DFT results

PET-OMat-S (machine-learned potential) gives K4Pb4As2SbP in Cm a volume of 35.4 Å³/atom.
mTASK predicts that BaSiP2O8 in C2/m (-2.4% biaxial strain in the (001) plane) has a theoretical smallest direct gap of 9.014 eV.
optB86b-vdW gives orthorhombic FeCeGe<sub>2</sub> in Cmcm a density of states within about 0.2 eV of the Fermi level of 1.505 states/eV per atom.
r²SCAN gives tetragonal Ca<sub>3</sub>Sr<sub>2</sub>Ba in P4/mmm (under biaxial strain of -2% in the (100) plane) a density of states within about 0.2 eV of the Fermi level of 1.372 states/eV per atom, an energy relative to the unstrained cell of -0.339 meV/atom and a mean in-plane stress, positive in tension of -0.011 GPa.